DFT results

Compound, Symmetry, Case, Functional, Remark, Result
orthorhombic RhSi, Pnma, "bound Br–vacancy pair, with the vacancy on the Si site,, Br coordinated by 6 Rh and 4 Si, vacancy formation energy included, Br referenced to Br₂ gas and removed Si to elemental Si", PBEsol on rescaled r2SCAN geometries, not checked against measurements, energy of solution ΔE_sol (ZPE not included) 3.37 eV; E_sol incl. r2SCAN ZPE 3.40 eV
MoN, Pnma, "interstitial S, most stable site, S taken from S2 gas", PBEsol on rescaled r2SCAN geometries, "not checked against measurements; the defect's cell may have distorted, which slightly raises its energy; the small cell strains the interstitial, raising its energy", energy of solution ΔE_sol (ZPE not included) 3.39 eV; E_sol incl. r2SCAN ZPE 3.44 eV
a-HfAl₂O₅, -, "one Ne atom, at the minimum-energy site of one simulation cell, centre 2.23 Å from the closest atom of the guest-free glass, closest contact Ne···O = 2.37 Å", r2SCAN+rVV10, not checked against measurements; a learned potential made the glass, "dissolution energy (referenced to the free gas, negative if favorable) 0.65 eV; zero-point energy correction to the solution energy 0.04 eV"
tetragonal IrO₂, P4₂/mnm, Hf dopant on an Ir site (Hf_{Ir}), optB86b-vdW on r2SCAN geometries, not checked against measurements, heat of solution of hafnium (references: bulk Hf and bulk Ir) -7.05 eV
orthorhombic ZrSi₂, Cmcm, "Sn dopant on a Si site (Sn_{Si}), most stable of the symmetry-inequivalent sites, chemical-potential limits from the pure elements or the onset of spontaneous vacancies, other compounds neglected", optB86b-vdW on r2SCAN geometries, not checked against measurements, dissolution energy of Sn from bulk Sn (Zr-rich) -0.34 eV; dissolution energy of Sn from bulk Sn (Si-rich) 0.67 eV
Nb, Im-3m, Mn on Nb's site, PBEsol on r2SCAN geometries, not checked against measurements, heat of solution of Mn from bulk manganese 0.34 eV
interstitial Tl in amorphous Al₂O₃, -, "charge 0 e, most stable site in each amorphous cell, cell-averaged", r2SCAN+rVV10 on r2SCAN geometries, not checked against measurements; a learned potential made the glass; charge or spin leaves the guest in some cells, insertion energy relative to bulk Tl 2.37 eV; solution energy relative to a free thallium atom 0.02 eV
hexagonal Ta₅N₆, P6₃/mcm, "bound O–vacancy pair, with the vacancy on the Ta site,, minimum-energy V_Ta site, O neighbors: 2 Ta + 4 N, incl. E_f(V_Ta), μ_O from O₂(g), μ_Ta from elemental Ta", RPBE on rescaled r2SCAN geometries, "not checked against measurements; the real crystal is probably full of vacancies, unlike this ideal one; a site further from the vacancy may bind it more", energy of solution ΔE_sol (ZPE not included) 0.99 eV; E_sol incl. r2SCAN ZPE 1.05 eV
hexagonal Ti₅Si₃, P6₃/mcm, "La dopant on a Si site (La_{Si}), chemical potentials bounded by the elemental phases or spontaneous vacancy formation, competing compounds not considered", PBEsol on r2SCAN geometries, not checked against measurements, dissolution energy of La from bulk La (Ti-rich) 3.05 eV; dissolution energy of La from bulk La (Si-rich) 5.29 eV
a-SiO₂ (1 OH : 6 Si) with a single Ag interstitial, -, "q = +1 e, Fermi level in mid-gap, arithmetic mean over the global-minimum sites of the cells", HSE06 on r2SCAN geometries, not checked against measurements; the glass is a bond-switching model, solution energy relative to a free silver atom -1.42 eV
cubic RuSi, Pm3̄m, "Cd dopant on a Si site (Cd_{Si}), chemical potentials bounded by the elemental phases or spontaneous vacancy formation, competing compounds not considered", PBEsol on r2SCAN geometries, not checked against measurements; may not be converged with the cell's size, dissolution energy of Cd from bulk Cd (Ru-rich) 1.30 eV; dissolution energy of Cd from bulk Cd (Si-rich) 2.22 eV
Ni3Si, Pm-3m, interstitial Ga, PBEsol on r2SCAN geometries, not checked against measurements; it pushes an atom of Si off its site, heat of solution of Ga from bulk gallium 3.47 eV
hexagonal TaB₂, P6/mmm, Mn dopant on a B site (Mn_{B}), r2SCAN, not checked against measurements; the ideal crystal is unstable in this method, heat of solution of manganese (references: bulk Mn and bulk B) 1.52 eV
an extra Mg atom in borophosphosilicate glass with three B and two P to 14 Si, -, "charge 0, mean over cells' lowest sites", PBEsol on r2SCAN geometries, not checked against measurements; the glass is a bond-switching model, insertion energy relative to bulk Mg -1.66 eV; solution energy relative to a free magnesium atom -3.37 eV
TiB2, P6/mmm, Rh on Ti's site, PBEsol on r2SCAN geometries, not checked against measurements; may not be converged with the cell's size, heat of solution of rhodium (references: bulk Rh and bulk Ti) 4.54 eV
cubic WN, Pm3̄m, Mg dopant on a W site (Mg_{W}), r2SCAN, not checked against measurements, heat of solution of magnesium (references: bulk Mg and bulk W) 1.12 eV